Calculations on the (100) surface of Si3GeSn2 (space group Imm2) (8.2 Å film, hydrogen-capped) with DFT-PBEsol yield a film thickness t between the outermost non-hydrogen atom centers of 6.287 Å and a smallest separation between two non-hydrogen atoms of 2.341 Å.

Calculations on the LiNa5C6 (010) surface (space group Imm2) (12.1 Å thin film) with DFT-PBEsol yield a surface energy σ of 0.4 J/m^2.

Calculations on Cd(In) in In2Ag9Au (space group P4/mmm) (site fraction 1/4) with DFT-PBEsol (remark: doubtful) yield a substitution energy E_sub of 0.0 eV.

Calculations on S(W)× in a sheet of WS2 (calculated in a cell of 36 atoms) with HSEsol yield an E_vac − E_VBM of 5.6 eV.

Calculations on the NiPdSi2 (010) surface (space group Pmmn) (4.9 Å thin film) with DFT-r2SCAN yield an average nearest-neighbour interatomic distance of 2.354 Å, a vertical distance between the film's topmost and bottommost nuclei of 3.211 Å and a shortest interatomic distance of 2.280 Å.

Calculations on the Al2CoRu (001) surface (space group P21) (4.7 Å thin film) with DFT-PBE yield a DOS within ~0.2 eV of E_F of 1.138 states/eV per atom.

Calculations on Al5GaAs5P (space group Pm) with DFT-PBE yield a mean As–neighbor distance (4 nearest neighbors) of 2.478 Å and a mean P–neighbor distance (4 nearest neighbors) of 2.409 Å.

With PBE+D4, we obtain for B(i)× in rhombohedral Sb (space group R-3m) (calculated in a cell of 32 atoms) a DOS within ~0.4 eV of E_F of 0.339 states/eV per atom.

With TPSS, we obtain for Fe(Zn) (site 2 of 4) in Zn2MgO3 (space group P3m1) (site fraction 1/12) (remark: doubtful: the moment doesn't fit the electron count, so bands are partly filled on this k-mesh) a net spin magnetic moment per cell of 4.36 Bohr magnetons and a largest atomic spin magnetic moment of 3.652 Bohr magnetons.

With DFT-PBE, we obtain for Va(N)× (next to 4 Ge) in ordered Ge2.5Si0.5N4 (space group R-3m) (28-atom cell, chemical potentials of the pure elements) (remark: doubtful: it includes the strain energy of another functional's geometry) a formation energy E_f of 2.3 eV.

Calculations on the LuLaCO (11-20) surface (space group R3m) (3.6 Å thin film) with MACE-MPA-0 (machine-learned potential) yield a surface energy σ of 0.9 J/m^2.

Calculations on Hf3MoN2 (space group C2) with rev-vdW-DF2 yield a DOS within ~0.4 eV of E_F of 0.522 states/eV per atom.

Calculations on Co2Ir (space group P-3m1) (-0.8% biaxial strain in the (0001) plane) with DFT-PBEsol yield a length of lattice vector a of 2.589 Å and a lattice parameter c of 12.20 Å.

With DFT-PBEsol, we obtain for the TaAs (100) surface (space group I41md) (6.9 Å thin film) (remark: doubtful: it includes the strain energy of another functional's geometry) a surface energy σ of 2.5 J/m^2.

Calculations on a 2D sheet of CdCaI4 (space group P2/m) (1-layer-thick film) with PBE+D3(BJ) yield an E_vac − E_VBM of 6.5 eV.

Calculations on a 2D sheet of NiMnCl2Br2 (space group C2/m) (layer count 2) with DFT (LDA) yield an E_vac − E_VBM of 5.9 eV.